Crystal  Space group  Method  Result
RhFeF6  R-3  r²SCAN+U  iron electric field gradient (Vzz) -0.88 ×10²¹ V/m²; (Vxx − Vyy)/Vzz at the Fe site 0.00; rhodium electric field gradient (Vzz) 0.107 ×10²¹ V/m²; (Vxx − Vyy)/Vzz at the Rh site 0.00; fluorine electric field gradient (Vzz) 16.4 ×10²¹ V/m²; (Vxx − Vyy)/Vzz at the F site 0.28
MoSnCrO6  P42nm  HSE06 hybrid DFT  calculated Eg 1.9 eV
LaPdAl11  C2/m  r2SCAN meta-GGA  hyperbolic spectral bandwidth Δ(ħω) 0.00 eV; average interband ε₂ between 800 and 2500 nm 86
InZn2PdSc4  R-3m  r2SCAN meta-GGA  ratio of absorption cross-section to particle volume for a small sphere suspended in water at wavelengths of 400 to 700 nm 18 μm²/μm³; ratio of absorption cross-section to particle volume for a small sphere suspended in water at wavelengths of 700 to 1350 nm 8.6 μm²/μm³